the Sr-Ca-Au-Al compound SrCaAuAl (No. 38) was studied in DFT-PBEsol (remark: without LO-TO splitting), where its highest phonon wavenumber at q = 0 (without LO–TO splitting) equals 260 1/cm.
the potassium thallium silver hydride K2TlAgH4 (No. 44) was studied in DFT-PBEsol, where its v_L (polycrystal) equals 3.051 km s⁻¹, its v_t (polycrystal) equals 1.850 km s⁻¹ and its Debye temperature from elastic constants equals 233.5 K.
The (11-20) surface of Cs2NaMnH6 (P-3m1) (9.3 Å film) was studied in DFT-r2SCAN, where its calculated band-gap energy equals 0.36 eV.
Within DFT-r2SCAN, the nickel gallium oxide NiGaO3 (No. 148) (remark: without LO-TO splitting) is found to have a highest phonon wavenumber at q = 0 (without LO–TO splitting) of 697 1/cm.
Within HSEsol, a slab cut parallel to the (10-10) plane of Fe-Ga compound Fe3Ga (~13 Å thick, outermost Fe replaced by Ni) is found to have a density of states N(E) averaged over approximately E_F ± 0.2 eV of 0.340 states/eV per atom, a spin polarization near the Fermi level of -23.34 % and a largest on-site spin moment of 3.024 Bohr magnetons.
Within DFT-PBEsol, the Ir-Cu-Zn-Ga compound IrCuZnGa (No. 119) is found to have a formation energy of -0.24 eV/atom.
Within DFT-HSE06, the (110) face of La-Ag-Zn compound LaAgZn2 (No. 225) (7.2 Å thick film) is found to have a density of states N(E) averaged over approximately E_F ± 0.2 eV of 0.671 states/eV per atom.
Within DFT-r2SCAN, a neutral Ge vacancy in a sheet of AlGeTe3 (40-atom supercell) (remark: doubtful: the moment doesn't fit the electron count, so bands are partly filled on this k-mesh) is found to have a calculated max. energy gap near E_F of 0.881 eV and a calculated energy gap between occupied and unoccupied states of 0.000 eV.
A neutral Ni-on-Co antisite in Ru-Co-Ni-Al compound Ru2CoNi2Al3 (No. 160) (32-atom supercell) was studied in DFT-HSE06, where its density of states N(E) averaged over approximately E_F ± 0.4 eV equals 0.233 states/eV per atom, its spin polarization near the Fermi level equals -9.99 %, its net spin magnetic moment per cell equals 12.04 Bohr magnetons and its largest on-site spin moment equals 2.375 Bohr magnetons.
Within TASK, the barium gallium selenide BaGa2Se4 (No. 66) is found to have an electron effective mass m* of 0.41 m_0.
Within HSE06+D3(BJ), a neutral Cd vacancy in Mg2CdSn3O6 (Cm) (48-atom cell, from the pure elements) (remark: doubtful: it includes the strain energy of another functional's geometry) is found to have a formation energy of 4.59 eV.
the sodium silver gallium selenide NaAgGa2Se4 (No. 82) was studied in r²SCANh, where its calculated band-gap energy equals 2.12 eV.